Calculated properties

## Bi2Au2RbCs3 (Pm)
r²SCAN+rVV10 results
EFG tensor eigenvalue V_zz for Au: -46.1 ×10²¹ V/m²
(V_xx − V_yy)/V_zz at the Au site: 0.18

## AlVZr (Imma)
DFT (r2SCAN) results
mean spins by Hirshfeld partitioning (V): 1.89 μB

## Zn2AuNi (P4/mmm), gold-197 Mössbauer spectra
DFT (r2SCAN) results
Mössbauer quadrupole splitting of gold: -0.35 mm/s
EFG tensor eigenvalue V_zz for Au: -3.28 ×10²¹ V/m²
(V_xx − V_yy)/V_zz at the Au site: 0.06

## Ba6Te3SeS2 (C2/m), S on the Te site, 4g site at (0, 0.34, 0), under growth conditions most favorable to the defect
r²SCAN+rVV10 with HSE06 band edges results
formation energy (E_F = E_g/2): 0.15 eV

## AlSr3Ge2 (Pnma)
DFT (r2SCAN) results
heat of formation: -0.59 eV/atom

## AlIr2NbLa (I-4m2), iridium-193 Mössbauer spectra
DFT (r2SCAN) results
Mössbauer quadrupole splitting of iridium: 2.90 mm/s
EFG tensor eigenvalue V_zz for Ir: 18.1 ×10²¹ V/m²
(V_xx − V_yy)/V_zz at the Ir site: 0.48

## LiLa2TaO6 (P21/c)
DFT (r2SCAN) results
polaron effective mass m*_p (electron): 12 mₑ

## YLa4N4 (C2/m)
DFT (r2SCAN) results
calculated energy band gap: 0.00 eV

## Ir2Rh4W (C2/m)
DFT (r2SCAN) results
EFG tensor eigenvalue V_zz for Ir: 4.88 ×10²¹ V/m²
(V_xx − V_yy)/V_zz at the Ir site: 0.42
unsigned quadrupole coupling constant (QCC) of Ir: 96.3 MHz
frequency of the uppermost Ir NQR line: 49.5 MHz

## Al14Mg3O24 (Cm), substitutional Ni on the Mg site, under growth conditions most conducive to the defect, on the 2a site at (0.17, 0, 0.42)
r²SCAN with HSE06 band edges results
remark: further charges may be stable
E_form at the VBM (q = 0): 0.48 eV

## CuLaO3 (Ama2)
GW (G0W0 from r²SCAN) results
calculated minimum vertical gap between the valence and conduction bands: 2.38 eV
QP renormalization factor Z_VBM: 0.69
quasiparticle renormalization factor Z at the CBM: 0.69
calculated E_g^SOC: 2.17 eV
calculated spin-orbit-corrected direct band-gap energy: 2.36 eV

## IrZr2P (P2_1/m), iridium-193 Mössbauer spectra
DFT (r2SCAN) results
Mössbauer quadrupole splitting of iridium: 1.68 mm/s
EFG tensor eigenvalue V_zz for Ir: 10.6 ×10²¹ V/m²
(V_xx − V_yy)/V_zz at the Ir site: 0.44

## NiYCaS3 (Cmcm)
r²SCAN+SOC results
magneto-crystalline anisotropy energy density K_MCA: 1.03 MJ/m³
magneto-crystalline anisotropy energy E_MCA: 0.79 meV per magnetic atom

## Pt8NiFe2 (C2/m)
r²SCAN+SOC results
orbital magnetic moment of iron with spins along [0.45 0 1]: 0.075 μB
orbital magnetic moment of nickel with spins along [0.45 0 1]: 0.025 μB
μ_orb of Fe (spins ∥ b): 0.072 μB
μ_orb of Ni (spins ∥ b): 0.023 μB

## Ba4AuSn (C2/c), 119Sn Mössbauer spectrum
DFT (r2SCAN) results
Mössbauer quadrupole splitting of tin: -0.63 mm/s
EFG tensor eigenvalue V_zz for Sn: 7.59 ×10²¹ V/m²
(V_xx − V_yy)/V_zz at the Sn site: 0.22

## NiVGe (P6_3/mmc)
r²SCAN+SOC results
orbital moment per V atom (M ∥ c): -0.005 μB

## HgAg5SbO6 (P-31c)
DFT (r2SCAN) results
EFG tensor eigenvalue V_zz for Hg: 15.9 ×10²¹ V/m²
(V_xx − V_yy)/V_zz at the Hg site: 0.00
unsigned quadrupole coupling constant (QCC) of Hg: 149 MHz
frequency of the uppermost Hg NQR line: 74.3 MHz

## C2H7GdO8S (P-1)
r²SCAN+SOC results
magneto-crystalline anisotropy energy density K_MCA: 0.047 MJ/m³
magneto-crystalline anisotropy energy E_MCA: 0.051 meV per magnetic atom

## PtV3Hf2 (R-3m)
DFT (r2SCAN) results
EFG tensor eigenvalue V_zz for Pt: -12.6 ×10²¹ V/m²
(V_xx − V_yy)/V_zz at the Pt site: 0.00

## SrIrCu2 (R3m)
DFT (r2SCAN) results
EFG tensor eigenvalue V_zz for Ir: 21.0 ×10²¹ V/m²
(V_xx − V_yy)/V_zz at the Ir site: 0.00

## OsPaPO (P4/nmm), osmium-189 Mössbauer spectra
DFT (r2SCAN) results
quadrupolar coupling constant at the Os nucleus: 1.97 mm/s
EFG tensor eigenvalue V_zz for Os: 2.77 ×10²¹ V/m²
(V_xx − V_yy)/V_zz at the Os site: 0.00

## cubic BiAgCs2Cl6, geometry: r2SCAN-rVV10
G0W0 from r²SCAN results
calculated minimum vertical gap between the valence and conduction bands: 4.70 eV

## KLiMnN2 (C2/m)
r²SCAN+SOC results
magneto-crystalline anisotropy energy density K_MCA: 0.13 MJ/m³
magneto-crystalline anisotropy energy E_MCA: 0.054 meV per magnetic atom

## MgLa12Si5 (Immm)
DFT (r2SCAN) results
net magnetic moment μ: 0.00 Bohr magnetons per atom

## CuRh6Cr (P4/mmm)
DFT (r2SCAN) results
remark: With all its spins parallel, the crystal lies 1.7 meV per spin above this order in r2SCAN, which is far more than in the model. So its spins don't follow the model, and none of these values can be relied on
mean spins by Hirshfeld partitioning (Cr): 2.43 μB

## VCrMnS4 (Cm)
DFT (r2SCAN) results
root-mean-square displacement of Mn along one axis at 0 K: 0.046 Å
root-mean-square displacement of Cr along one axis at 0 K: 0.042 Å
root-mean-square displacement of V along one axis at 0 K: 0.044 Å
root-mean-square displacement of S along one axis at 0 K: 0.048 Å

## SnCsPS4 (Pnma), hole carriers
HSE06+SOC results
Seebeck coefficient S at T = 900 K and doping concentration 1e+18 cm⁻³: 694 μV K⁻¹
Seebeck coefficient S at T = 900 K and doping concentration 1e+19 cm⁻³: 495 μV K⁻¹
Seebeck coefficient S at T = 900 K and doping concentration 1e+20 cm⁻³: 296 μV K⁻¹
Seebeck coefficient S at T = 900 K and doping concentration 1e+21 cm⁻³: 95 μV K⁻¹

## NaTlHgF6 (P42nm)
DFT (r2SCAN) results
EFG tensor eigenvalue V_zz for Hg: 11.7 ×10²¹ V/m²
(V_xx − V_yy)/V_zz at the Hg site: 0.04
unsigned quadrupole coupling constant (QCC) of Hg: 110 MHz
frequency of the uppermost Hg NQR line: 54.8 MHz

## ScIr2Ga2 (P4/mbm)
DFT (r2SCAN) results
unsigned quadrupole coupling constant (QCC) of Ir: 363 MHz
frequency of the uppermost Ir NQR line: 183 MHz

## FeCoIr2 (I-4m2)
r²SCAN+SOC results
magneto-crystalline anisotropy energy density K_MCA: -6.74 MJ/m³
magneto-crystalline anisotropy energy E_MCA: -1.1 meV per magnetic atom

## ZnCu2SiTe3S (Cm)
DFT (r2SCAN) results
root-mean-square displacement of Cu along one axis at 0 K: 0.052 Å
root-mean-square displacement of Zn along one axis at 0 K: 0.050 Å
root-mean-square displacement of Si along one axis at 0 K: 0.050 Å
root-mean-square displacement of Te along one axis at 0 K: 0.038 Å
root-mean-square displacement of S along one axis at 0 K: 0.051 Å

## Sr6Sc2Al4O15 (C2), Fe on Sc's site, in the growth that favours it most
r²SCAN with HSE06 band edges results
E_form at the VBM (q = +2): -1.11 eV
E_form at the VBM (q = +1): -0.54 eV